Calculations on SrCa4O4(O2) in I4/mmm with HSE yield a calculated band gap of 4.30 eV. With r²SCAN, we obtain for FeN (111) in F-43m (remark: may be polar) a surface energy of 1.68 J/m2. Calculations on BaBiMn3AlO7 in P31c with HSE (remark: the magnetic order is undecided) yield a largest atomic moment of 4.00 μB, a magnetisation of 0.00 T and a lead of parallel spins over the best other order of -80 meV per magnetic atom. With an optimally tuned hybrid (PBE-based), we obtain for LaBiAl2O6 in Cmc21 a tuned share of exact exchange at short range of 27.5 % and a spread of the Wannier function that it's tuned on of 1.44 Å².